Simulation summary

Within HSEsol, triclinic Zr₅ScNbRh₅ (P1, no. 1) (close pair) (remark: doubtful: it includes the strain energy of another functional's geometry) is found to have an interaction energy of the pair (negative for attraction) of -0.124 eV.
orthorhombic In₃Ga₂AlGeSb₅ (Fmm2, no. 42) (middle pair) was studied in PET-MAD-S 1.6 (machine-learned potential), where its interaction energy of the pair (negative for attraction) equals -0.017 eV.
tetragonal Ni₇PdPt₈ (I4/mmm, no. 139) (middle pair) was studied in EAM (force field), where its interaction energy of the pair (negative for attraction) equals -0.046 eV.
monoclinic Nb₉Bi₂S₁₆ (Cm, no. 8) (close pair) was studied in rMS-RPBEl (remark: doubtful: it includes the strain energy of another functional's geometry), where its interaction energy of the pair (negative for attraction) equals -0.087 eV.
monoclinic Cd₉SnSe₈ (Cm, no. 8) (close pair) was studied in r2SCAN+D3(BJ)-ATM (remark: doubtful: it includes the strain energy of another functional's geometry), where its interaction energy of the pair (negative for attraction) equals -1.719 eV.
Ca4Mg2Pd5AuAs8 (P-42m) (far pair) was studied in PET-MAD-S 1.6 (machine-learned potential), where its interaction energy of the pair (negative for attraction) equals -0.001 eV.
monoclinic Ge₆Si₉Sb (C2/m, no. 12) (far pair) was studied in GFN1-xTB (tight binding), where its interaction energy of the pair (negative for attraction) equals 0.184 eV.
hexagonal Mn₆Co₆WGe₅ (P-62m, no. 189) (far pair) was studied in HSE (remark: doubtful: it includes the strain energy of another functional's geometry), where its interaction energy of the pair (negative for attraction) equals -0.672 eV.
Hf9Zr13Ta2N24 (P31m) (middle pair) was studied in HSE (remark: doubtful: it includes the strain energy of another functional's geometry), where its interaction energy of the pair (negative for attraction) equals -0.006 eV.
Ta4CrMo5C4N6 (P3m1) (far pair) was studied in OFR2 (remark: doubtful: it includes the strain energy of another functional's geometry), where its interaction energy of the pair (negative for attraction) equals 0.201 eV.
Within r²SCAN, orthorhombic Ta₄CdRh₁₁ (Ama2, no. 40) (far pair) (remark: doubtful) is found to have an interaction energy of the pair (negative for attraction) of 0.056 eV.
Ge3Bi12Si2Te19 (P31m) (far pair) was studied in LDA (remark: doubtful: it includes the strain energy of another functional's geometry), where its interaction energy of the pair (negative for attraction) equals -0.075 eV.
Within HSE, triclinic Cu₁₀Sn₅Te₁₃I₂ (P1, no. 1) (far pair) (remark: doubtful: it includes the strain energy of another functional's geometry) is found to have an interaction energy of the pair (negative for attraction) of -0.186 eV.
Within PET-OMat-S (machine-learned potential), hexagonal Ta₄B₇P (P6/mmm, no. 191) (far pair) is found to have an interaction energy of the pair (negative for attraction) of -0.625 eV.
triclinic Ru₈PtRh₃ (P-1, no. 2) (middle pair) was studied in r2SCAN+SOC (remark: doubtful: it includes the strain energy of another functional's geometry), where its interaction energy of the pair (negative for attraction) equals -0.012 eV.
tetragonal Mg₅InY₈Ga₂ (I4mm, no. 107) (far pair) was studied in LDA (remark: doubtful: it includes the strain energy of another functional's geometry), where its interaction energy of the pair (negative for attraction) equals 0.038 eV.